Computed values

According to r2SCAN+rVV10, the tetragonal (P42/nmc) phase of HfO$_2$ with cation-site Ta on 3.12% of cation sites and anion-site N on 1.56% of anion sites (σ = 0, single SQS configuration, Hf$_{31}$TaO$_{63}$N) (remark: the tetragonal cell is distorted, and is tetragonal only on average) has a volume per cation site of 33.25 Å3. At the r2SCAN+rVV10 level, Mg-doped tetragonal (P42/nmc) HfO$_2$ with Mg on 3.12% of cation sites and compensating vacancies on 1.56% of O sites (σ = 0, single SQS configuration, Hf$_{31}$MgO$_{63}$) shows a volume per cation site of 32.95 Å3. At the r2SCAN+rVV10 level, In-doped rocksalt Al$_{0.83}$Sc$_{0.17}$N with 8.33% of the cation sites substituted (σ = 0, single SQS configuration, Al$_{36}$Sc$_8$In$_4$N$_{48}$) shows a volume per cation site of 18.34 Å3. At the r2SCAN+rVV10 level, Mg/Zr co-doped rocksalt GaN with 8.33% Mg and 8.33% Zr on the cation sites (σ = 0, single SQS configuration, Ga$_{40}$Mg$_4$Zr$_4$N$_{48}$) shows a volume per cation site of 19.37 Å3. At the r2SCAN+rVV10 level, Zn-doped monoclinic Hf$_{0.5}$Zr$_{0.5}$O$_2$ (P21/c) with Zn on 3.12% of cation sites and charge-compensating vacancies on 1.56% of O sites (coherent with the (111) plane of the polar phase at 0% biaxial strain, in its own most stable orientation, one SQS supercell (Zr$_{16}$Hf$_{15}$ZnO$_{63}$)) (remark: the monoclinic phase is strongly distorted) shows a volume per cation site of 35.18 Å3 and an average in-plane normal stress, (σ$_1$ + σ$_2$)/2, tension positive of 3.3 GPa. At the r2SCAN+rVV10 level, wurtzite AlN with Mg on 25% of the cation sites and Ta on 12.5% of the cation sites ((0001) film at -1% biaxial strain, one quasi-random Al30Mg12Ta6N48 cell, lowest unconstrained path found for polarization reversal in 48 formula units) shows a saddle-point volume per cation site of 22.76 Å3, an axial ratio c/a at the transition state of 1.626 and a calculated band gap E$_g$ (at the transition state) of 2.08 eV. According to r2SCAN+rVV10, Y,Ta-codoped polar orthorhombic ZrO$_2$ (Pca2₁) with 6.25% Y and 6.25% Ta on the cation sites ((001) film, +2% biaxial strain, one Zr$_{28}$Y$_2$Ta$_2$O$_{64}$ SQS, lowest-barrier unconstrained switching path found, 32 f.u.) has a saddle-point volume per cation site of 35.27 Å3 and a calculated band gap E$_g$ (at the transition state) of 4.31 eV. At the r2SCAN+rVV10 level, AlN:Lu (8.33 cat%), layered hexagonal structure with the layers fixed flat (Al$_{44}$Lu$_4$N$_{48}$ SQS supercell, one configuration, coherent with wurtzite (0001) at -3% biaxial strain) shows a volume per cation site of 19.08 Å3, an axial ratio of 1.535 and an average in-plane normal stress, (σ$_1$ + σ$_2$)/2, tension positive of -54.9 GPa. According to r2SCAN+rVV10, Ca and Zr co-doped wurtzite AlN (16.7% and 16.7% of cation sites, respectively) (cell relaxed to zero stress, single Al$_{32}$Ca$_8$Zr$_8$N$_{48}$ SQS, lowest-energy polarization inversion path found with no imposed uniformity, 48 f.u.) has a saddle-point volume per cation site of 24.90 Å3, an axial ratio c/a at the transition state of 1.603 and a calculated band gap E$_g$ (at the transition state) of 2.30 eV. At the r2SCAN+rVV10 level, the antipolar Pbca phase of HfO$_2$ with 12.5% Ce substitution on the cation sublattice (σ = 0, single SQS configuration, Hf$_{28}$Ce$_4$O$_{64}$) shows a volume per cation site of 33.90 Å3. At the r2SCAN+rVV10 level, the polar Pca2₁ phase of HfO$_2$ with 6.25 cat.% Ca and compensating vacancies on 3.12% of O sites ((001) thin film under 0% biaxial strain, one quasirandom Hf$_{30}$Ca$_2$O$_{62}$ supercell) shows a volume per cation site of 33.46 Å3, a mean polar off-site displacement of the anion sublattice from fluorite of 0.268 angstrom and an average in-plane normal stress, (σ$_1$ + σ$_2$)/2, tension positive of 0.1 GPa. At the r2SCAN+rVV10 level, wurtzite ZnO with Na on 4.17% of the cation sites and In on 4.17% of the cation sites (stress-free, one quasi-random Zn44Na2In2O48 cell) shows a volume per cation site of 23.91 Å3, an axial ratio of 1.603 and a mean wurtzite internal parameter u of 0.3815. At the r2SCAN+rVV10 level, polar orthorhombic HfO$_2$ (space group Pca2_1) with 6.25% of the cations replaced by Al and 3.12% of the anions replaced by F (no applied stress, one quasirandom Hf$_{30}$Al$_2$O$_{62}$F$_2$ supercell, single-domain homogeneous reversal, Pbcm-mediated, O crossing from one side of the cation planes to the other) shows a saddle-point volume per cation site of 32.09 Å3 and a calculated band gap E$_g$ (at the transition state) of 4.82 eV. According to r2SCAN+rVV10, the polar Pca2₁ phase of ZrO$_2$ with 3.12 cat.% Be and compensating vacancies on 1.56% of O sites (cell relaxed to zero stress, single Zr$_{31}$BeO$_{63}$ SQS, lowest-energy polarization inversion path found with no imposed uniformity, 32 f.u.) has a saddle-point volume per cation site of 33.98 Å3 and a calculated band gap E$_g$ (at the transition state) of 4.42 eV. At the r2SCAN+rVV10 level, polar orthorhombic (Pca21) ZrO$_2$ with Sn on 3.12% of the cation sites (cell relaxed to zero stress, single Zr$_{31}$SnO$_{64}$ SQS, lowest-energy polarization inversion path found with no imposed uniformity, 32 f.u.) shows a saddle-point volume per cation site of 34.03 Å3 and a calculated band gap E$_g$ (at the transition state) of 4.56 eV. At the r2SCAN+rVV10 level, centrosymmetric orthorhombic (Pbcn) HfO$_2$ with Ba dopants on 3.12% of the metal sites and dopant-compensating vacancies on 1.56% of the O sites (coherent with the (111) plane of the polar phase at +3% biaxial strain, in its own most stable orientation, one SQS supercell (Hf$_{31}$BaO$_{63}$)) shows a volume per cation site of 35.97 Å3 and an average in-plane normal stress, (σ$_1$ + σ$_2$)/2, tension positive of 4.3 GPa. At the r2SCAN+rVV10 level, Pca2_1 Hf$_{0.5}$Zr$_{0.5}$O$_2$:(La,Sc) with 6.25% La and 6.25% Sc on the cation sublattice and 3.12% charge-compensating V_O on the O sublattice (cell relaxed to zero stress, single Hf$_{14}$Zr$_{14}$La$_2$Sc$_2$O$_{62}$ SQS, lowest-energy polarization inversion path found with no imposed uniformity, 32 f.u.) (remark: the polar phase is strongly distorted) shows a saddle-point volume per cation site of 34.37 Å3 and a calculated band gap E$_g$ (at the transition state) of 3.67 eV. At the r2SCAN+rVV10 level, Ba-doped monoclinic Hf$_{0.5}$Zr$_{0.5}$O$_2$ (P21/c) with Ba on 6.25% of cation sites and charge-compensating vacancies on 3.12% of O sites (coherent with the (111) plane of the polar phase at +2% biaxial strain, in its own most stable orientation, one SQS supercell (Hf$_{15}$Zr$_{15}$Ba$_2$O$_{62}$)) shows a volume per cation site of 34.21 Å3 and an average in-plane normal stress, (σ$_1$ + σ$_2$)/2, tension positive of -1.7 GPa. At the r2SCAN+rVV10 level, La-doped tetragonal (P42/nmc) ZrO$_2$ with La on 6.25% of cation sites and compensating vacancies on 1.56% of O sites (coherent with the (111) plane of the polar phase at +2% biaxial strain, in its own most stable orientation, one SQS supercell (Zr$_{30}$La$_2$O$_{63}$)) (remark: the tetragonal cell is distorted, and is tetragonal only on average) shows a volume per cation site of 34.92 Å3 and an average in-plane normal stress, (σ$_1$ + σ$_2$)/2, tension positive of 3.6 GPa. According to r2SCAN+rVV10, the polar Pca2₁ phase of Hf$_{0.5}$Zr$_{0.5}$O$_2$ with 6.25 cat.% Gd and compensating vacancies on 1.56% of O sites ((111)-oriented film at 0% epitaxial strain, biaxial, one Hf$_{15}$Zr$_{15}$Gd$_2$O$_{63}$ special quasirandom structure, uniform switching through the t-phase) (remark: 4f levels left out) has a saddle-point volume per cation site of 33.89 Å3 and a calculated band gap E$_g$ (at the transition state) of 4.13 eV. According to r2SCAN+rVV10, Cr-doped rocksalt AlN with 8.33% of the cation sites substituted (σ = 0, single SQS configuration, Al$_{44}$Cr$_4$N$_{48}$) (remark: an electronic state is unsure) has a volume per cation site of 16.56 Å3 and a total magnetic moment of the cell (spin only, ferromagnetic initialization) of 12 μ_B. According to r2SCAN+rVV10, polar orthorhombic (Pca21) ZrO$_2$ with Ge on 3.12% of the cation sites (σ = 0, single SQS configuration, Zr$_{31}$GeO$_{64}$) has a volume per cation site of 33.85 Å3 and a mean polar off-site displacement of the anion sublattice from fluorite of 0.265 angstrom. At the r2SCAN+rVV10 level, Gd-doped tetragonal (P42/nmc) Hf$_{0.5}$Zr$_{0.5}$O$_2$ with Gd on 6.25% of cation sites and compensating vacancies on 1.56% of O sites (σ = 0, single SQS configuration, Hf$_{15}$Zr$_{15}$Gd$_2$O$_{63}$) shows a volume per cation site of 33.61 Å3. At the r2SCAN+rVV10 level, wurtzite Al$_{0.67}$Sc$_{0.33}$N with Zn on 6.25% of the cation sites and compensating vacancies on 2.08% of the N sites (cell relaxed to zero stress, single Al$_{29}$Sc$_{16}$Zn$_3$N$_{47}$ SQS, lowest-energy polarization inversion path found with no imposed uniformity, 48 f.u.) shows a saddle-point volume per cation site of 23.55 Å3, an axial ratio c/a at the transition state of 1.522 and a calculated band gap E$_g$ (at the transition state) of 1.84 eV.